First-principles data

## a-InGaZnO4, O atom (bonded to 1 In, 1 Ga and 1 Zn; 3.03 Å from the defect) at an O vacancy holding one H (charge +1; as H on metal; the missing O was bonded to 3 In and 1 Zn; nearest metals In at 2.1 Å, In at 2.3 Å, In at 2.4 Å, Zn at 2.4 Å and Zn at 3.0 Å)
LAK on r2SCAN geometries results
remark: such values missed their lab check; a learned potential made the glass
¹⁷O NMR quadrupolar coupling parameter C_Q: -3.93 MHz